Calculated properties

Q: What does rev-vdW-DF2 give for CF5NS2 (P-1, no. 2) (remark: doubtful)?
A: The hole effective mass (harmonic mean over directions) is 5.989 m_0.

Q: What does WC give for Cs2LiCoI6 (P-3m1, no. 164) (remark: doubtful)?
A: The hole effective mass (harmonic mean over directions) is 3.607 m_0.

Task: estimate the optB86b-vdW result for pyrite-type SiN2 (-1.2% biaxial strain parallel to (001)) (remark: doubtful).
Answer: hole effective mass (harmonic mean over directions) 0.725 m_0

Q: What does DFT (PBEsol) give for MgAg2ZrSe4 (I-4) (+3.6% biaxial strain in the (001) plane)?
A: The hole effective mass (harmonic mean over directions) is 0.958 m_0, the total energy per atom referenced to zero strain is 6.307 meV atom⁻¹ and the average in-plane stress (σxx + σyy)/2 (tensile > 0) is 1.062 GPa.

Q: What does DFT (PBEsol) give for ScInO3 (P2/m) (on the lattice of GaInO3) (remark: doubtful)?
A: The hole effective mass (harmonic mean over directions) is 1.772 m_0.

Task: estimate the r2SCAN+D3(BJ)-ATM result for C6H11NO2 (P-1) (+1.5% uniaxial strain along [010], other dimensions held) (remark: doubtful: a label or description may not fit the structure that was computed).
Answer: hole effective mass (harmonic mean over directions) 5.535 m_0 and axial stress under uniaxial loading (tensile positive) 0.381 GPa

Task: estimate the N12 result for KTlO (C2/m, no. 12) ([100] axis strained uniaxially by +0.8%).
Answer: hole effective mass (harmonic mean over directions) 1.721 m_0

Q: What does rev-vdW-DF2 give for ZrS2I2 (P-1, no. 2)?
A: The hole effective mass (harmonic mean over directions) is 1.328 m_0.

Task: estimate the DFT (PBEsol) result for ilmenite-type ZnSiO3 (R-3, no. 148) (-1% biaxial strain parallel to (10-10)) (remark: doubtful).
Answer: hole effective mass (harmonic mean over directions) 1.978 m_0

Task: estimate the hybrid DFT (HSE06) result for Mg3MnO4 (Cmmm) (remark: doubtful).
Answer: hole effective mass (harmonic mean over directions) 2.358 m_0

Q: What does PBEsol+D3 give for C4H4Cl2 (P-1) (at 4.5 GPa) (remark: doubtful)?
A: The hole effective mass (harmonic mean over directions) is 1.921 m_0.

Task: estimate the rSCAN result for InAl4P4As (I-4, no. 82).
Answer: hole effective mass (harmonic mean over directions) 0.319 m_0

Q: What does mBEEF give for Cd2SiTe4 (I-42m, no. 121)?
A: The hole effective mass (harmonic mean over directions) is 0.555 m_0.

Q: What does r2SCAN+rVV10 give for NaRhS2 (R3m, no. 160)?
A: The hole effective mass (harmonic mean over directions) is 1.432 m_0.

Task: estimate the DFT (r2SCAN) result for Ag4Cl2IBr (Aem2, no. 39) (remark: doubtful).
Answer: hole effective mass (harmonic mean over directions) 0.753 m_0

Task: estimate the DFT (PBEsol) result for PbGe2F6 (C2/m, no. 12).
Answer: hole effective mass (harmonic mean over directions) 1.300 m_0

Task: estimate the r2SCAN+D3(BJ) result for C16H11N3 (P-1, no. 2) (pressurized to 4 GPa) (remark: doubtful: the cell isn't fully relaxed).
Answer: hole effective mass (harmonic mean over directions) 1.510 m_0

Q: What does EV93 give for C4Cl4S3 (P-1, no. 2) (remark: doubtful)?
A: The hole effective mass (harmonic mean over directions) is 4.940 m_0.

Task: estimate the DFT (r2SCAN) result for Bi2Sb2STe5 (P2/m).
Answer: hole effective mass (harmonic mean over directions) 0.113 m_0

Task: estimate the r2SCAN+rVV10 result for FrAgSnCl2F4 (C2, no. 5) (-0.8% biaxial strain parallel to (001)) (remark: doubtful).
Answer: hole effective mass (harmonic mean over directions) 6.274 m_0

Q: What does AM05 give for BaPb2Te3 (P-3m1)?
A: The hole effective mass (harmonic mean over directions) is 0.282 m_0.

Task: estimate the vdW-DF-C09 result for ordered Mg0.2Cd0.8Te (R3m, no. 160).
Answer: hole effective mass (harmonic mean over directions) 0.198 m_0

Task: estimate the DFT (PBEsol) result for Cs2KInH4 (Cm, no. 8).
Answer: hole effective mass (harmonic mean over directions) 0.408 m_0

Q: What does DFT (PBEsol) give for Mg2ScBiO6 (R3, no. 146) (remark: doubtful)?
A: The hole effective mass (harmonic mean over directions) is 2.171 m_0.